hydroxylated α-cristobalite SiO₂(101) (single silanols, 4.9 OH/nm²), band of the O-H stretch of weakly hydrogen-bonded OH bonded to Si (the higher in wavenumber of 2 such; one mode per cell) at the reacting site before the step O-HfI3* + H2S → O-HfI2(SH)* + HI (earlier: HfI4 binds at O-H and loses I as HI), lateral cell size 1.6 nm² by r2SCAN+rVV10 (remark: such values missed their lab check in r2SCAN+rVV10; rough for a hydrogen-bonded group) → anharmonic wavenumber (Morse estimate) 3590 cm-1